Crystal & Space group & System & Method & Result \\
\hline
ZrRb$_{2}$Br$_{6}$ & Fm$\bar{3}$m & (111) face, 12.3 Å slab & DFT (PBEsol) & theoretical smallest direct gap 2.765 eV \\
BaAu3Si & R3m & - & DFT (PBEsol) & energy of formation -0.6 eV/atom \\
Cd$_{3}$Pb$_{4}$S$_{5}$Te$_{2}$ & P1 & neutral antisite Te on the Pb sublattice (site 2 of 4), 28-atom supercell, elemental reference states & r2SCAN meta-GGA & defect formation energy 1.7 eV \\
HgSn$_{2}$S$_{3}$ & I4/mmm & (100) face, 8.1 Å slab & SevenNet-l3i5 (machine-learned potential) & surface energy 0.1 J/m2 \\
ScYGe$_{2}$O$_{7}$ & C2 & neutral O monovacancy (site 4 of 4), 33-site supercell & HSE06 hybrid DFT & largest shift of a host atom 0.270 Å \\
InAlScYN$_{4}$ & P2/m & - & r2SCAN meta-GGA & energy of formation -1.3 eV/atom \\
Cd8S3Se5 & P3m1 & As substituting for Se (site 2 of 5), 1 in 15 & DFT (PBEsol) & substitution energy 2.0 eV \\
HfZrVS6 & R3 & - & vdW-DF-C09 & density of states within about 0.4 eV of the Fermi level 0.432 states/eV per atom; spin polarisation near the Fermi level 82.46 %; largest spin moment on one atom 1.020 μB \\